hydroxylated α-Al2O3(0001) (15.3 bridging OH/nm²), C atom (bonded to 2 H and 2 C; one of 2 alike) of intact adsorbed Mg(EtCp)2, at a coverage of 0.73/nm²
functional: HSE06 ΔSCF on r2SCAN+rVV10 geometries
remark: its lab check passed, but had no case like this; partly dissociated, with a bond stretched by over 18%
C 1s BE (vs. E_vac of the adsorbate-free surface, one-point calibration to experiment): 288.16 eV

bare m-HfO2(001) surface, C atom (in C4F4; bonded to F and C, and to O of the surface) of reacted hexafluorobutadiene (split into C4F4 (on Hf and O) and 2 × F (on Hf)), at a coverage of 0.95/nm²
functional: r2SCAN ΔSCF on r2SCAN+rVV10 geometries
remark: its lab check passed, but had no case like this; the surface is metastable, as it has a lower form; other products may be lower; less sure, as electrons probably drifted into a level that the hole pulls down
C 1s BE (vs. E_vac of the adsorbate-free surface, one-point calibration to experiment): 295.71 eV

α-cristobalite SiO2(101) with 2.4 OSiMe3 and 2.4 OH per nm², C atom (in a molecule with no bond to the surface; bonded to 3 H and N; one of 6 alike) of intact adsorbed HfCp(NMe2)3, coverage 0.61 per nm²
functional: r2SCAN ΔSCF on r2SCAN+rVV10 geometries
remark: its lab check passed, but had no case like this; one of several forms of this termination
C 1s BE (vs. E_vac of the adsorbate-free surface, one-point calibration to experiment): 290.01 eV

bare β-Si3N4(10-10), C atom (in C6H17HfN3; bonded to 2 H and N, and to N of the surface) of reacted Hf(NMe2)4 (split into C6H17HfN3 (on N and Si), H (on N) and C2H6N (on Si)), coverage 0.76 per nm²
functional: PBEsol ΔSCF on r2SCAN+rVV10 geometries
remark: its lab check passed, but had no case like this; other products may be lower
C 1s BE (vs. E_vac of the adsorbate-free surface, one-point calibration to experiment): 292.28 eV

bare Cu(111) slab, C atom (bonded to O and Ru, and to Cu of the surface; one of 2 alike) of intact adsorbed RuCpEt(CO)2, at a coverage of 1.14/nm²
functional: RPBE ΔSCF on r2SCAN+rVV10 geometries
remark: its lab check passed, but had no case like this
BE(C 1s) relative to the Fermi edge with single-line experimental calibration: 285.83 eV